{"formula": "F₂ on α-cristobalite SiO₂(101) with 2.4 trimethylsiloxy and 2.4 OH groups per nm²", "case": "coverage 0.61 per nm², intact", "xc": "HSE06-D3//r²SCAN+rVV10", "remark": "not checked against measurements; one of several forms of this termination; at best metastable, as a reacted form is lower in r2SCAN+rVV10", "ΔE_ads (negative means binding) [eV]": -0.05}
{"formula": "XeF2 adsorbed on fluorinated monoclinic HfO2(-111), with 18.3 F per nm²", "case": "coverage 0.76 per nm², intact", "xc": "rev-vdW-DF2//r²SCAN+rVV10", "remark": "not checked against measurements; the surface is metastable, as it has a lower form; a bond of the surface opens", "ΔE_ads (negative means binding) [eV]": -0.74}